Crystal & Symmetry & Method & Result & experiment \\
\hline
BaCdPF & P4/nmm & r2SCAN & volume 23 Å^3/atom & - \\
cubic HfO2 & Fm-3m & LAK & bulk elastic modulus 267 GPa & HfO2 (PbCl2 type, Pnma): bulk modulus = 340 GPa \\